Simulation summary

We ran HSE06 on (NH<sub>4</sub>)<sub>3</sub>NaLiAl<sub>7</sub>TiF<sub>30</sub> (space group P1) and found that its atomic volume is 11 Å³/atom.
When AuTaWTe<sub>5</sub> (space group P2/m) is calculated with r2SCAN+rVV10, the atomic volume is 27 Å³/atom.